Simulation summary

Li3OCl (Pm-3m)
functional: r2SCAN
ΔE_f: -1.99 eV atom⁻¹

orthorhombic sulfate of potash
functional: r2SCAN
ΔE_f: -2.05 eV atom⁻¹
lab value: formation enthalpy -1437.8 kJ/mol (arcanite, 298 K)